amorphous SiO2 with 1.4 free OH per nm², etch step (*O)2Si(OH)2 + H2O(g) + H2O(g) → (*O)Si(OH)3 + *OH + H2O(g) (H2O breaking the Si-O back bond, with a second H2O as the proton's relay; once the site has reacted with 1 H2O), at the Si that starts bonded to O at 1.61, O at 1.62, O at 1.63 and O at 1.63 Å, whose 1.63 Å bond breaks, 1.45 nm² cell; r²SCAN+rVV10 (remark: not checked against measurements; a better way to the gas may need less; one patch of a glass that a learned potential made; one site of one small amorphous model; the surface is metastable, as it has a lower form); E_des of the gaseous product: 0.50 eV